crystal, symmetry, functional, atomic volume [Å³/atom]
zinc blende Sn0.5Ge0.5, -, PET-MAD-S 1.6 (machine-learned potential), 29.1
monoclinic Ge3PbSi2Sn6, C2, PBE, 30.8
orthorhombic ordered In0.8Ga0.2As, Imm2, PET-MAD-S 1.6+D3(BJ) (machine-learned potential), 26.8
hexagonal BGaSiTi6, P-6, PET-OMAD-S (machine-learned potential), 14.6